Computed values

1. Cd6TiO8 (Fm-3m): hybrid DFT (HSE06) calculated Eg (direct) 1.427 eV
2. w-boron nitride, uniaxially strained by -3% along [11-20]: DFT (r2SCAN) lowest zone-center optical phonon frequency (negative if imaginary) 486.0 cm⁻¹, lattice thermal conductivity at 300 K, averaged over x, y and z 751.4 W m-1 K-1, 300 K lattice thermal conductivity (LTC) transverse to the c axis 777.6 W m-1 K-1, c-axis lattice thermal conductivity at 300 K 699.0 W m-1 K-1, isotopically pure lattice thermal conductivity κ_pure at 300 K, averaged over x, y and z 1466 W m-1 K-1; vs measured: unstrained BN (cubic, F-43m): thermal conductivity = 740 W/(m K) (296 K); unstrained BN (hexagonal, P63/mmc): thermal conductivity = 400 W/(m K) (in the basal plane, 298 K, bulk, approximate), thermal conductivity = 1.7 W/(m K) (polycrystal, along c, 298 K, pyrolytic BN, textured)